formula & space group & method & result \\
\hline
HfCu4Au & F-43m & r2SCAN meta-GGA & minimum Cu–Cu interatomic distance 2.43 Å; first-neighbor distance r(Cu–Au) 2.86 Å; first-neighbor distance r(Hf–Cu) 2.86 Å \\
ZrTiRh & Imma, no. 74 & r2SCAN meta-GGA & colour parameter L* 80; a* -1; CIELAB b* 4; chroma in the CIE L*a*b* colour space 4 \\
ZrAgSn & P63mc, no. 186 & r2SCAN meta-GGA & unscreened free-carrier plasma energy ħω_p 2.86 eV; smallest principal value of unscreened ħω_p 1.81 eV; energy of the lowest-lying plasmon 13.83 eV; solar-weighted absorptance of an optically thick sample 48 %; T_vis of a 10 nm film 25 %; hyperbolic window width 0.00 eV \\
Ac2ZnTiO6 & P4mm, no. 99 & r2SCAN with spin–orbit coupling & spin splitting of the valence band 0.00 meV; magnitude of the conduction-band spin splitting 1 meV \\